| Compound | Case | Method | Remark | C_Q (e²qQ/h) of ¹⁷O [MHz] |
|---|---|---|---|---|
| amorphous phase of In-Ga-Zn-O with 2:3:1 cation stoichiometry | O atom (bonded to 2 In and 1 Ga; 2.44 Å from the defect) at interstitial H (charge +1; as a hydroxyl; nearest metals Ga at 2.4 Å, Ga at 2.5 Å, Ga at 3.2 Å, Ga at 3.2 Å and In at 3.5 Å) | LAK on r2SCAN geometries | such values missed their lab check; a learned potential made the glass; includes a lasting rearrangement of the glass | 6.18 |